Computed values

At the r²SCAN level, RbCl$_{3}$ (P6$_{2}$22) shows a computed energy band gap of 2.39 eV.